Calculated properties

## Sc2ZnO (R-3m, No. 166), at the lattice parameters of MgSc2O
GGA-PBEsol results
C13: 21.06 GPa
C33: 81.44 GPa
C44: 26.97 GPa
Voigt-Reuss-Hill Poisson ratio ν_VRH: 0.234
isotropic aggregate V_P: 4.867 km s⁻¹
shear sound speed (polycrystalline): 2.867 km s⁻¹

## ReTiS3Se (R3m, No. 160)
rVV10 results
C13: 11.94 GPa
C33: 68.11 GPa
C44: 16.47 GPa
maximum local spin moment: 0.250 μB
Voigt-Reuss-Hill Poisson ratio ν_VRH: 0.309